Calculations on the reaction [C5H4N]* + Ru(PhEt)(Et-chd) → [C5H4N]Ru(PhEt)* + Et-chd (Ru(PhEt)(Et-chd) = (1-ethyl-1,4-cyclohexadiene)(ethylbenzene)ruthenium) at a full inhibitor layer of pyridine (bound by pyridine → C5H4N* + ½ H2; 4.5 per nm²), less one molecule per cell, on TiN (100), bare (1.78 nm² supercell) with optB88-vdW//r²SCAN+rVV10 (remark: not checked against measurements; from a constrained structure, not a true saddle) yield a ΔETS (vs. separated reactants) of 4.38 eV.